CdZn3S3Se (space group Cm), (010) surface, 9.8 Å film by r²SCAN+SOC (remark: doubtful: it includes the strain energy of another functional's geometry) → surface energy σ 0.42 J/m2
B5P2AsSb2 (space group R3m), (11-20) surface plane, 3.4 Å film by GGA-PBEsol → surface energy σ 1.03 J/m2
TaMoO4 (space group I41md), (1 0 0) surface plane, 6.9 Å film by PET-OMat-S (machine-learned potential) → surface energy σ 0.80 J/m2
TiNb2Ge6 (space group C222), (001) surface, 6.8 Å film by r²SCAN → surface energy σ 1.93 J/m2
Ti2V2GaS8 (space group Imm2), (110) surface, 14.5 Å film by HSE (remark: doubtful: it includes the strain energy of another functional's geometry) → surface energy σ 0.30 J/m2
BaAgI3 (space group C2/m), (0 0 1) surface plane, 20.3 Å film by GGA-PBEsol → surface energy σ 0.16 J/m2
half-Heusler LuPtSb (space group F-43m), (110) surface, 6.8 Å film by HISS (remark: doubtful: it includes the strain energy of another functional's geometry) → surface energy σ 1.37 J/m2
NdCoGe2 (space group Cmcm), (0 0 1) surface plane, 4.1 Å film by GGA-PBEsol → surface energy σ 1.30 J/m2
Cs4HgP2 (space group R-3m), (11-20) surface plane, 12.2 Å film by HSE → surface energy σ 0.20 J/m2
Rb2H2Te (space group C2/c), (010) surface, 11.8 Å film by PET-OMAD-S (machine-learned potential) → surface energy σ 0.14 J/m2
Ba2Rh2Zn (space group R-3m), (11-20) surface, 6.7 Å film by MACE-MPA-0 (machine-learned potential) → surface energy σ 0.52 J/m2
Mg2Zr2Zn (space group I4/mmm), (1 0 1) surface plane, 9.3 Å film by DFT-LDA (remark: doubtful: it includes the strain energy of another functional's geometry) → surface energy σ 1.67 J/m2